Simulation summary

crystal; space group; case; functional; remark; result
organosilicate glass (SiCOH) with one methyl group to three Si (modelled as Si30C10O55H30); -; one HCl molecule, at one cell's bottleneck, centred 1.31 Å from the nearest atom of the undisturbed glass, closest contact H to H 2.37 Å, at the transition state; r2SCAN+rVV10; "the glass is a bond-switching model; what the saddle joins is unconfirmed; a lower path may be missing; the top is approximate, as no saddle converged"; "harmonic vibrational frequency of the guest's highest mode with the glass atoms frozen 2890 cm-1; 2nd highest harmonic vibrational wavenumber of the guest in the rigid glass 330 cm-1; rigid-host harmonic frequency ω of guest mode 3 (in descending order of frequency) 180 cm-1; ω_harm of the guest (4th highest mode, fixed host) 160 cm-1; ω_harm of the guest (5th highest mode, fixed host) 90 cm-1"
TiSi2 (titanium disilicide); Fddd, No. 70; germanium replacing titanium (Ge_Ti); r2SCAN; -; "q_Bader(Ge) -0.11 e; μ(Ge) 0.0 μB; trace of the relaxation volume tensor 6.1 Å3; shortest Ge-Si interatomic distance 2.63 Å; shortest Ge-Ti interatomic distance 3.17 Å"